{"compound": "interstitial O at the coincidence interface of Al3Sc(111) with two sheets of graphene", "system": "one solute atom per 0.87 nm², matched at 3:16 surface cells, rotated by 30°, graphene strained by 1.8% and 1.8%", "method": "rev-vdW-DF2", "remark": "not checked against measurements; an idealized interface, with no sites tried inside the graphene", "minimum segregation energy over all sites, referenced to an interstitial site in bulk Al3Sc (negative = attractive) [eV]": -1.43}
{"compound": "one Zn atom filling a monovacancy 2.2 Å beneath the Ir(111) surface", "method": "rev-vdW-DF2", "remark": "this method missed its lab check on pure metals", "Zn_Ir defect formation energy with chemical potentials from solid Zn and solid Ir [eV]": -0.20, "segregation energy ΔE_seg referenced to a like site 4.4 Å beneath the surface (negative values favour this site) [eV]": -0.39}
{"compound": "TiN(111), with a full layer of O in the places of the next N", "method": "PBEsol on r2SCAN+rVV10 geometries", "remark": "an idealized termination", "work function Φ [eV]": 5.65}
{"compound": "In-Ga-O in the amorphous phase (In:Ga at. ratio 3:1)", "system": "O atom (bonded to 2 In and 2 Ga; 3.39 Å from the defect) at an O vacancy holding one H (charge +1; as H on metal; the missing O was bonded to 1 In and 2 Ga; nearest metals Ga at 2.1 Å, In at 2.3 Å, Ga at 2.7 Å, Ga at 3.3 Å and In at 3.5 Å)", "method": "LAK on r2SCAN geometries", "remark": "such values missed their lab check; a learned potential made the glass", "NQCC C_Q for ¹⁷O [MHz]": -1.77}
{"compound": "GaAs(001)-β2(2×4), clean", "system": "reaction H2O(g) → OH* + H* (dissociative adsorption) at the two atoms of one dimer (bare As and bare As), first-layer dimer, supercell area 2.55 nm²", "method": "transition-state theory on ωB97M-V//r2SCAN+rVV10", "remark": "r2SCAN+rVV10 missed its lab check on barriers", "decadic logarithm of the rate per available site in 1/s, from the gas phase over the barrier, at 1 Torr and 400 °C": -15.1, "decadic logarithm of the rate per available site in 1/s, from the gas phase over the barrier, at 1 Torr and 550 °C": -11.7, "decadic logarithm of the rate per available site in 1/s, from the gas phase over the barrier, at 1 Torr and 700 °C": -9.3, "log10 of the rate coefficient in s⁻¹ for crossing the barrier out of the adsorbed state at 400 °C": -10.7, "log10 of the rate coefficient in s⁻¹ for crossing the barrier out of the adsorbed state at 550 °C": -6.3, "log10 of the rate coefficient in s⁻¹ for crossing the barrier out of the adsorbed state at 700 °C": -3.2}
{"compound": "bare W(110)", "system": "reaction [C2H5O]* + HfI4 → I* + [C2H5O]HfI3 at a full inhibitor layer of ethanol (bound by EtOH → C2H5O* + ½ H2; 6.7 per nm²), 1.48 nm² cell", "method": "r2SCAN+rVV10", "remark": "not checked against measurements; the separated products may be too high", "energy of the separated products relative to the separated reactants [eV]": -1.09}
{"compound": "NiCp2 adsorbed on bare cubic TaN(100), distorted", "system": "coverage 0.65 × 10¹⁴ cm⁻², molecular state", "method": "r2SCAN+rVV10", "remark": "partly dissociated, with a bond stretched by over 18%; the thin slab distorts; the surface is metastable, as it has a lower form", "adsorption-induced deformation energy of the surface [eV]": 0.81, "ΔE_def of the adsorbate [eV]": 3.73, "interaction energy between the distorted adsorbate and distorted surface [eV]": -7.41, "non-local van der Waals contribution to the adsorption energy [eV]": -1.03}
{"compound": "amorphous In-Ga-Zn-O (In:Ga:Zn = 4:1:1)", "system": "O atom (bonded to 4 In; 2.64 Å from the defect) at interstitial H (charge -1; as H on metal; nearest metals Zn at 1.7 Å, In at 2.3 Å, In at 2.4 Å, In at 2.5 Å and In at 3.0 Å)", "method": "r²SCAN", "remark": "not checked against measurements; a learned potential made the glass; usually not the lowest form at this charge; includes a lasting rearrangement of the glass; without the cell's charged background, about 0.2 eV higher per unit of positive charge; with the core hole its sign may differ", "O 1s BE shift (initial state only) vs. mean O BE of the defect-free film [eV]": 0.70, "initial-state contribution to the O 1s binding energy shift, referenced to the same atom with no defect present [eV]": 0.46}
{"compound": "amorphous phase of InGaZnO4 (270 K/ps quench)", "system": "H atom (neighbours Ga at 1.72 Å (which has 4 O), In at 1.97 Å (4 O); nearest O at 2.45 and 2.48 Å) at interstitial H (charge -1; as H on metal; nearest metals Ga at 1.7 Å, In at 2.0 Å, In at 2.7 Å, Ga at 3.1 Å and Ga at 3.1 Å)", "method": "HSE06 on r2SCAN geometries", "remark": "such values missed their lab check, which had only other elements; a learned potential made the glass; usually not the lowest form at this charge", "²H QCC (C_Q) [MHz]": 0.075, "η (EFG)": 0.06}
{"compound": "an isolated pair of neutral O and Sr atoms", "system": "lowest electronic state found, relative to the separate atoms", "method": "scalar-relativistic ωB97M-V", "remark": "not checked against measurements", "two-body interaction energy at 0.45 Å separation [eV]": 868.9, "two-body interaction energy at 0.5 Å separation [eV]": 647.3, "two-body interaction energy at 0.6 Å separation [eV]": 377.5, "two-body interaction energy at 0.7 Å separation [eV]": 221.9, "two-body interaction energy at 0.8 Å separation [eV]": 128.5, "two-body interaction energy at 0.9 Å separation [eV]": 73.98}
{"compound": "fluorinated (-111)-oriented slab of monoclinic HfO2 with 18.3 × 10¹⁴ fluorine atoms per cm²", "system": "reaction Hf* + 4 F* + 4 NH3(g) → Hf vacancy + Hf(NH2)4(g) + 4 HF(g) at a top Hf atom (originally bonded to already come out onto the surface, 6.3 Å from its site, and has 6 F), for a reconstructed variant of the surface, lateral cell area 1.31 nm²", "method": "HSE06-D3(BJ)//r2SCAN+rVV10", "remark": "r2SCAN+rVV10 missed its lab check on which materials etch; the surface has many rebuilt forms, and lower ones may exist; the surface is metastable, as it has a lower form", "overall reaction energy per atom removed [eV]": 7.37}
{"compound": "gaseous RuMeF⁺", "system": "cation of: fluoro(methyl)ruthenium", "method": "ωB97M-V//ωB97X-D3(BJ)", "multiplicity of the most stable spin state": 4}
{"compound": "MoSi2", "space_group": "I4/mmm", "system": "randomly located nitrogen interstitial defects (N_i), N_defects/N_sites = 3.2/100", "method": "GGA-PBEsol", "ρ [g/cm^3]": 6.26, "volumetric strain with respect to the ideal crystal with an equal number of sites (error bar of at least 0.5 percentage points) [%]": 2.2}
{"compound": "gas-phase reaction Co(acac)3 + NH3 → Co(NH2)(acac)2 + Hacac", "system": "acac: acetylacetonato", "method": "ωB97M(2)//PBE0-D3(BJ)", "remark": "not checked against measurements; a ground state's spin is unsure", "ΔrH(298 K) [kJ/mol]": 165.6}
{"compound": "reaction Al(C2H5)2(Cp)* → Al(C2H5)(Cp)* + C2H5* on Al/Ni-terminated NiAl(110)", "method": "harmonic transition-state theory on RPBE//rev-vdW-DF2", "remark": "the reactant is unbound in this method, so this means little", "log10 k_fwd (s⁻¹) at 200 °C": 12.3, "log10 k_fwd (s⁻¹) at 300 °C": 12.5, "log10 k_fwd (s⁻¹) at 400 °C": 12.6}
{"compound": "amorphous In-Ga-Zn oxide (In:Ga:Zn = 4:2:3)", "system": "O atom (neighbours Ga at 1.82 Å (which has 4 O), Zn at 2.01 Å (5 O), In at 2.03 Å (5 O)), defect-free, quenched sample 4, 1 eV broadening, energy scale calibrated to ZnO's measured peak", "method": "r2SCAN with a full core hole", "remark": "not checked against measurements; a learned potential made the glass", "absolute height of the 1st of 2 peaks in the oxygen K-edge absorption spectrum [Mb]": 1.09, "O K-edge absorption cross section at the 2nd of 2 peaks [Mb]": 0.50}
{"compound": "gas-phase electron-impact dissociative ionization WOS2 + e⁻ → O⁺ + WS2 + 2e⁻", "method": "CCSD(T)//ωB97X-D3(BJ)", "remark": "not checked against measurements; some of this molecule's thresholds have a large triples correction; a ground state's spin is unsure", "Eth (thermochemical, 0 K) [eV]": 20.09}
{"compound": "bare TiN(100) compared with a-Si3N4 terminated by 4.3 NH2 and 4.3 NH groups per nm²", "system": "initial uptake of RuO4 after the inhibitor acetylacetone (enol) (100 Pa; a full layer wherever it stays), P_prec = 10 Pa", "method": "transition-state theory on r2SCAN+rVV10 (no better than guessing on published processes)", "remark": "this method missed its lab check on sticking probabilities; first steps on ideal surfaces, not a film's selectivity; one patch of a glass that a learned potential made; the limits are for a further step that takes 1 s or no time; the slab has a lower form; this approach missed its lab check on selectivity; uptake on TiN(100) is rough", "lower bound on log10 of the TiN(100):Si3N4 uptake-rate ratio at 150 °C": 7.5, "lower bound on log10 of the TiN(100):Si3N4 uptake-rate ratio at 250 °C": 6.9, "lower bound on log10 of the TiN(100):Si3N4 uptake-rate ratio at 350 °C": 6.4, "upper limit of log10 of the uptake rate on TiN(100) over that on Si3N4 at 150 °C": 10.4, "upper limit of log10 of the uptake rate on TiN(100) over that on Si3N4 at 250 °C": 9.2, "upper limit of log10 of the uptake rate on TiN(100) over that on Si3N4 at 350 °C": 8.4}
{"compound": "reaction FeH2(CO)(g) → FeH2(g) + CO(g)", "method": "ωB97M-V//ωB97X-D3(BJ)", "remark": "not checked against measurements; a ground state's spin is unsure", "bond dissociation energy at 0 K [eV]": 0.36}
{"compound": "HfZrO4", "space_group": "P-1", "system": "tantalum interstitial defect, ordered structure, atoms exchanged with the bulk elements", "method": "HSE", "remark": "a lower state may be missing; a hybrid suits this metal reservoir poorly; not checked against measurements", "formation energy with the Fermi level at midgap [eV]": 1.83, "energetically most favorable charge state, Fermi level halfway between VBM and CBM [e]": 4, "formation energy in the +4 charge state with the Fermi level at the valence band maximum [eV]": -9.06, "formation energy in the +3 charge state with the Fermi level at the valence band maximum [eV]": -6.04, "formation energy in the +2 charge state with the Fermi level at the valence band maximum [eV]": -2.67, "formation energy in the +1 charge state with the Fermi level at the valence band maximum [eV]": 1.39}
{"compound": "coherently strained Au film on a WS2 monolayer", "method": "r2SCAN+rVV10", "ε = (a∥ − a0)/a0, with a0 from the film's own fcc (111) [%]": 9.3}
{"compound": "Ga-Zn-O in the amorphous phase (Ga:Zn at. ratio 1:5)", "system": "Zn atom (bonded to 4 O at 1.88 to 2.17 Å), defect-free, melt-quenched sample 1", "method": "r2SCAN with semicore states", "remark": "such values missed their lab check; a learned potential made the glass", "⁶⁷Zn quadrupole coupling constant (C_Q) [MHz]": 28.1}
{"compound": "gas-phase reaction Ta(OH) → Ta + OH", "method": "a collision-limit estimate on PBE0-D3(BJ)", "remark": "not checked against measurements; spin-orbit coupling is treated only roughly", "log10 of the upper limit to the high-pressure-limit rate constant (s⁻¹) at 200 °C": -33.9, "log10 of the upper limit to the high-pressure-limit rate constant (s⁻¹) at 300 °C": -25.2, "log10 of the upper limit to the high-pressure-limit rate constant (s⁻¹) at 400 °C": -19.1}
{"compound": "vacancy-compensated Sm-doped Pca2₁ HfO2, Sm on 6.25% of cation sites and vacancies on 1.56% of O sites", "system": "zero stress, single Hf30Sm2O63 SQS, single domain, axis 1 ∥ long axis, axis 3 ∥ P (fluorite reference)", "method": "GGA-PBEsol", "remark": "not checked against measurements", "elastic stiffness constant C44 [GPa]": 85, "elastic stiffness constant C55 [GPa]": 79, "elastic stiffness constant C66 [GPa]": 116}
{"compound": "surface decomposition of CoCl2* to CoCl* + Cl* on the Si termination of CoSi2(111)", "method": "rev-vdW-DF2", "remark": "this method missed its lab check", "activation energy from the adsorbed reactant [eV]": 0.24, "ETS − E(gas-phase reactant) [eV]": -3.31}
{"compound": "BHBr on Mo(321)", "method": "RPBE//rev-vdW-DF2", "remark": "the same calculation in rev-vdW-DF2 missed its lab check; some starts fell apart, so it may be short-lived", "E_f [BH3(g)/HBr(g)/H2(g) reference] [eV]": -2.12}
{"compound": "layered Ruddlesden-Popper perovskite Sr3Ti2O7", "system": "coherently strained (001) film, biaxial ε∥ = +0.5%, I4/mmm symmetry", "method": "r2SCAN+rVV10", "remark": "not checked against measurements", "effective coordination number (ECoN) of Ti": 6, "max. Ti displacement from ideal site [Å]": 0.04, "max. O displacement from ideal site [Å]": 0.05}
{"compound": "AlHCl on Ni(111)", "method": "optB88-vdW//rev-vdW-DF2", "remark": "the same calculation in rev-vdW-DF2 missed its lab check; some starts fell apart, so it may be short-lived", "formation energy with respect to solid Al and gas-phase HCl [eV]": -2.39}
{"compound": "gaseous La(SH)2⁺", "system": "cation of: bis(sulfanyl)lanthanum", "method": "ωB97M-V//ωB97X-D3(BJ)", "multiplicity of the most stable spin state": 1}
{"compound": "F adatom on Co(0001)", "method": "optB88-vdW//rev-vdW-DF2", "remark": "the same calculation in rev-vdW-DF2 missed its lab check on binding energies", "harmonic-oscillator adsorption free energy at 10 Pa, 200 °C [eV]": -3.37, "harmonic-oscillator adsorption free energy at 10 Pa, 300 °C [eV]": -3.16, "harmonic-oscillator adsorption free energy at 10 Pa, 400 °C [eV]": -2.96}
{"compound": "Si(111) with a full monolayer of atomic H in atop positions", "system": "ordered monolayer of the alkene C10H20 (Si-H* + R-CH=CH2 → Si-CH2CH2R*, R = octyl), 5.21 molecules/nm², 2 per cell", "method": "rev-vdW-DF2", "remark": "this kind of calculation missed its lab check; such tilts were far too large", "mean polar angle of the tail axes w.r.t. the surface normal [°]": 7.5}
{"compound": "F-adsorbed diamond(100) (θ = 4.0 F/nm², clean starting surface: 2×1, symmetric dimers)", "system": "reaction F(g) → F(surface), 1.01 nm² surface cell", "method": "HSE06//r2SCAN+rVV10", "remark": "r2SCAN+rVV10 missed its lab check on metals; r2SCAN+rVV10's magnetism here may be an artefact", "avg. reaction energy, zero to current coverage [eV]": -4.70}